First-principles data

hexagonal K3Sb by DFT-HSE06 => theoretical Eg^dir 0.94 eV; vs experimental value: band gap 1.1 eV (hexagonal, n-type photocathode)
Ni3B [Pnma], (021) slab, without spin polarization by DFT-r2SCAN => surface energy 2.57 J/m2
Heusler Co2MnSn, j: 0.5, double counting: fixed, bands: r2scan, kelvin: 600 by r²SCAN+DMFT at 600 K with J = 0.5 eV and a fixed double counting, paramagnetic => paramagnetic DMFT band gap 0.0 eV, maximum persistent local magnetic moment along one axis in the paramagnetic state (DMFT) 3.04 Bohr magnetons, largest equal-time local moment along one axis in DMFT 3.29 Bohr magnetons
ThTe2Br2 [C2/m] by r²SCAN+rVV10 => magnetization M 0.00 μ_B/atom
Nb21S8 [I4/m] by DFT-r2SCAN => incompressibility 192 GPa
Th2OsSn [Fm-3m] by r²SCAN+rVV10 => magnetization M 0.00 μ_B/atom
NaCaAs3O9 [P-1] by r²SCAN+rVV10 => incompressibility 55 GPa
Hg4TeS3 [Pmn21], (110) surface by r²SCAN+rVV10 => surface energy 0.27 J/m2
Sc4H7 [P-43m] by DFT-r2SCAN => mass density 2.87 g cm⁻³, energy above the convex hull of competing phases 11 meV/atom, atomization energy per atom 3.65 eV atom⁻¹, N(EF) 0.19 per eV per atom
Rb3BAs2 [C2/c], (11-1) slab by DFT-r2SCAN => ionization potential 2.99 eV
GdCo2B6 [Immm] by DFT-r2SCAN => mass density 7.10 g cm⁻³, energy above the convex hull of competing phases 43 meV/atom, atomization energy per atom 6.07 eV atom⁻¹, N(EF) 0.28 per eV per atom
SrCrN2 [P21/c] by PBE0 => magnetization M 0.00 μ_B/atom
Ba2La2CoTe2O12 [R-3] by DFT-r2SCAN => incompressibility 108 GPa
InSiS3 [P-31m] by r²SCAN+rVV10 => shear modulus μ 20 GPa, Young's modulus of elasticity 51 GPa
Ta3Al2Si4 [Fddd] by DFT-r2SCAN => formation energy from the elements -0.40 eV atom⁻¹
Ga8SbAs7 [F-43m] by r²SCAN+rVV10 => shear modulus μ 45 GPa, Young's modulus of elasticity 112 GPa